* ordered Hg₀.₂₅Zn₀.₇₅Se₀.₂₅S₀.₇₅ (#25): WC (remark: doubtful: it includes the strain energy of another functional's geometry) formation energy -0.6 eV per atom
* C4 Hf1 Si3 (#115): DFT-LDA formation energy -0.1 eV per atom
* Ba5 O1 Se4 (#71): SCAN+rVV10 (remark: doubtful: it includes the strain energy of another functional's geometry) formation energy -2.4 eV per atom
* Cs2TaSBr5 (I4mm): DFT (PBEsol) formation energy -1.5 eV per atom
* YTlSTe (R3m): PET-MAD-S 1.6 (machine-learned potential) formation energy -1.5 eV per atom
* Ba2 Cu1 Ge6 Ni1 (#38): DFT (PBEsol) formation energy -0.5 eV per atom
* C4 Hf3 V1 (#221): vdW-DF-cx (remark: doubtful: it includes the strain energy of another functional's geometry) formation energy -0.8 eV per atom
* In1 La1 O1 Te2 (#39): HSE06 hybrid DFT formation energy -1.7 eV per atom
* LuTiAl6 (P4/mmm): HSE06 hybrid DFT (remark: doubtful: it includes the strain energy of another functional's geometry) formation energy -0.4 eV per atom
* ordered Ge₀.₄Sn₀.₆ (#160): DFT-LDA formation energy 0.1 eV per atom
* Na3TiF7 (R3m): DFT-LDA (remark: doubtful: it includes the strain energy of another functional's geometry) formation energy -3.2 eV per atom
* Ba1 Ir1 La1 (#156): r2SCAN meta-GGA formation energy -0.5 eV per atom
* Cl6 Na2 Pb1 Sr1 (#146): WC formation energy -1.9 eV per atom
* ZrCuGa (F-43m): r2SCAN meta-GGA formation energy -0.5 eV per atom
* F1 Te1 Y1 (#187): PET-MAD-S 1.6 (machine-learned potential) formation energy -2.9 eV per atom
* HgInNO (Pmc21): r2SCAN+rVV10 (remark: doubtful: it includes the strain energy of another functional's geometry) formation energy -0.2 eV per atom
* Hf4 Mo1 Nb1 (#65): HSE06 hybrid DFT formation energy 0.1 eV per atom
* C3 Nb1 Ta1 Ti1 (#164): r2SCAN+rVV10 formation energy -0.9 eV per atom
* C1 N5 Nb6 (#155): HSE06 hybrid DFT formation energy -1.1 eV per atom
* Ag1 Zn2 Zr1 (#123): DFT (PBEsol) formation energy -0.2 eV per atom
* Al1 La2 Mg1 (#123): r2SCAN meta-GGA formation energy -0.3 eV per atom
* C3 Nb1 V1 W1 (#44): HSE06 hybrid DFT (remark: doubtful: it includes the strain energy of another functional's geometry) formation energy -0.3 eV per atom
* Cu1 Mo1 Nb2 (#123): HSE06 hybrid DFT (remark: doubtful: it includes the strain energy of another functional's geometry) formation energy 0.0 eV per atom
* C5 Pb1 Si4 (#119): optB88-vdW (remark: doubtful: it includes the strain energy of another functional's geometry) formation energy 0.2 eV per atom